First-principles data

r²SCAN+rVV10 predicts that the (1 0 1) surface plane of orthorhombic CuNdSrS₃ (Pnma) (remark: about 1.0 eV less on a face of like energy; 4f levels left out) has a semilocal electron affinity of 4.34 eV and a semilocal ionisation energy of 5.73 eV. r²SCAN+rVV10 predicts that the (1 1 0) surface plane of cubic ordered In₀.₈₇₅Al₀.₁₂₅P (F4̄3m) has a semilocal electron affinity of 4.12 eV and a semilocal ionisation energy of 5.47 eV. r²SCAN+rVV10 predicts that the (0 0 1) surface plane of monoclinic GeSiSe₃ (C2/m) has a semilocal electron affinity of 4.24 eV and a semilocal ionisation energy of 5.19 eV. r²SCAN+rVV10 predicts that the (0 0 1) surface plane of tetragonal CdLi₂SiTe₄ (I4̄2m) (remark: about 1.0 eV more on a face of like energy) has a semilocal electron affinity of 2.90 eV and a semilocal ionisation energy of 4.57 eV. r²SCAN predicts that the (0 0 1) surface plane of tetragonal CaLi₂SiO₄ (I4̄2m) has a semilocal electron affinity of -1.06 eV and a semilocal ionisation energy of 5.15 eV. r²SCAN gives the (11-2) surface of Hf3ZrO8 (P-1) a semilocal electron affinity of 2.71 eV and a semilocal ionisation energy of 7.19 eV. r²SCAN+rVV10 predicts that the (1 0 0) surface plane of orthorhombic SnLi₂TeO₆ (Pnn2) has a semilocal electron affinity of 4.91 eV and a semilocal ionisation energy of 8.30 eV. r²SCAN+rVV10 predicts that the (1 1 0) surface plane of monoclinic InTeS (P2₁/c) has a semilocal electron affinity of 4.95 eV and a semilocal ionisation energy of 5.06 eV. r²SCAN+rVV10 gives the (0001) surface plane of rhombohedral AlSiTe (R3̄m) a semilocal electron affinity of 3.48 eV and a semilocal ionisation energy of 4.58 eV. r²SCAN+rVV10 gives the (1 1 2) surface plane of double perovskite CuSr₂TeO₆ (remark: a learned potential puts a cut that couldn't be used 0.10 J/m² lower) a semilocal electron affinity of 5.39 eV and a semilocal ionisation energy of 6.18 eV. r²SCAN predicts that the (1 0 0) surface plane of monoclinic TaPb₂TlO₆ (C2/m) (remark: from the mean of two faces 1.3 eV apart) has a semilocal electron affinity of 3.26 eV and a semilocal ionisation energy of 5.13 eV. r²SCAN+rVV10 gives the (1 1 0) surface plane of cubic Sn₆SiO₈ (F4̄3m) (remark: the crystal distorts in a learned potential) a semilocal electron affinity of 3.08 eV and a semilocal ionisation energy of 4.66 eV.